1. VPd6Cd (P4/mmm): r²SCAN electronic DOS at the Fermi energy 0.62 per eV per atom
2. TiWB4 (Immm): r²SCAN electronic DOS at the Fermi energy 0.30 per eV per atom
3. YRuSn2 (Cmcm): r²SCAN electronic DOS at the Fermi energy 0.38 per eV per atom
4. BaYMn2O6 (C2/m): r2SCAN+U electronic DOS at the Fermi energy 0.12 per eV per atom
5. BaPtAl9 (P63/mmc): r²SCAN electronic DOS at the Fermi energy 0.25 per eV per atom
6. Pd2Pt3Ag (P-3m1): r²SCAN electronic DOS at the Fermi energy 1.30 per eV per atom
7. CaInGa6 (Pmm2): r²SCAN electronic DOS at the Fermi energy 0.29 per eV per atom
8. CaLa3 (P4/mmm): r²SCAN electronic DOS at the Fermi energy 1.19 per eV per atom
9. TaFe4Ru (F-43m): r²SCAN electronic DOS at the Fermi energy 0.77 per eV per atom
10. La2Pt3Zn6 (P-62m): r²SCAN electronic DOS at the Fermi energy 0.43 per eV per atom
11. PdHg4 (Im-3m): r²SCAN electronic DOS at the Fermi energy 0.23 per eV per atom
12. Sc2HfSb3 (I4/mmm): r2SCAN+rVV10 electronic DOS at the Fermi energy 0.33 per eV per atom